wurtzite CdTe (P63mc), Ir substituting for Cd, 1 in 18 by DD-r2SCANH -> net μ_spin per cell 3 Bohr magnetons, largest on-site spin moment 1.640 Bohr magnetons
beta1-AlCu3, Zr dopant on a Cu site (next to 8 Cu), 1 in 24 by DFT-r2SCAN -> lattice constant a 5.859 Å, average nearest-neighbor distance at the 8-coordinate dopant site 2.637 Å, lattice volume change on a per-atom basis 3.959 %
BiFe2O6Sn (R3, rhombohedral), Ru dopant on a Fe site (3-fold site), 1 in 8 by DFT-r2SCAN (remark: not the ground state) -> lattice constant a 5.454 Å, c lattice constant 14.19 Å, average nearest-neighbor distance at the 3-coordinate dopant site 2.062 Å, lattice volume change on a per-atom basis -0.367 %
GeSnSr2Zn2 (P-6m2, hexagonal), (11-20) face, 8.9 Å film by MS-PBEl (remark: doubtful: it includes the strain energy of another functional's geometry) -> specific surface energy 0.78 J m-2
GeMn3 (P63/mmc, hexagonal), (0001) face, 4.1 Å film by DFT-PBEsol -> total magnetic moment per atom 0.68 Bohr magnetons per atom
AsF6NaRb2 (Fm-3m, cubic), neutral vacancy on the Na sublattice, 40-atom cell, from the pure elements by MACE-MPA-0+D3(BJ) (machine-learned potential) -> ΔEf 3.76 eV
AcYTl2Se4 (P2/m), Hg substituting for Tl (site 1 of 2), 1 in 8 by DFT-r2SCAN -> largest on-site spin moment 0.376 Bohr magnetons
ZnSb2 (P21/c) by BEEF-vdW (remark: doubtful: it includes the strain energy of another functional's geometry) -> ΔEf -0.03 eV atom⁻¹
FeIr4Zn, slab model of the (110) surface, about 8 Å thick, with Os for the outermost Fe by DFT (LDA) -> computed VBM–CBM gap 0.00 eV
GeSc2Te4 (P-1, triclinic), (001) face, 19.2 Å film by DFT-r2SCAN -> IP 5.05 eV
Sc3Ti5N8 (R-3m) by DFT-HSE06 -> DOS near EF (about ±0.4 eV) 0.264 states/eV per atom, isotropic shear modulus μ (Hill approximation) 202.4 GPa, Hill-averaged Young's modulus 487.3 GPa, elastic stiffness constant C11 542.6 GPa, elastic stiffness constant C12 139.3 GPa, elastic stiffness constant C13 139.4 GPa
ITaTe4 (P-1, triclinic), freestanding sheet, 1 layer by rVV10 -> IP 5.23 eV
Ge6S3SeTe2 (P1, triclinic), Bi dopant on a Te site (site 1 of 2), 1 in 4 by DFT-r2SCAN (remark: doubtful: it includes the strain energy of another functional's geometry) -> substitution energy E_sub 0.87 eV
NbPtTa4 (Amm2, orthorhombic) by DFT-r2SCAN -> ΔEf -0.27 eV atom⁻¹
In2O8SnTe (Cmmm, orthorhombic), (010) face, 7.0 Å film by DFT-r2SCAN -> specific surface energy 0.58 J m-2
Al3Pt (Cmcm, orthorhombic), neutral vacancy on the Al sublattice (3-fold site), 32-atom cell by DFT-HSE06 -> DOS near EF (about ±0.4 eV) 0.274 states/eV per atom